Computed values

RPBE on rescaled rev-vdW-DF2 geometries gives outward hopping of atomic oxygen at Si-terminated tetragonal MoSi2(112) (adsorbed oxygen at 9.7 atoms per nm² (8 per cell), only the most loosely bound atom below the surface, moving from its most favorable site between 2.15 and 4.3 Å deep to the most favorable one at most 2.15 Å deep) (remark: not checked against measurements; the layer reconstructs the surface, and other reconstructions may be lower; a lower minimum on the inner side makes the barrier from there higher; not the effective barrier, as the route passes a lower minimum that would trap the atom) a transition-state energy relative to the initial state, excluding zero-point energy of 0.52 eV.
rev-vdW-DF2 gives C diffusion into the Co/Si-terminated CoSi(100) surface (1.3 C/nm², most stable site at depth ≤ 2.15 Å → most stable site at 2.15–4.3 Å depth) (remark: not checked against measurements; not the effective barrier, as the route passes a lower minimum that would trap the atom) a transition-state energy relative to the initial state, excluding zero-point energy of 1.87 eV.
rev-vdW-DF2 gives H in-diffusion at Si-terminated TaSi2(10-12) (1.0 H/nm², most stable site at depth ≤ 2.15 Å → most stable site at 2.15–4.3 Å depth) (remark: not checked against measurements; not the effective barrier, as the route passes a lower minimum that would trap the atom) a transition-state energy relative to the initial state, excluding zero-point energy of 0.48 eV.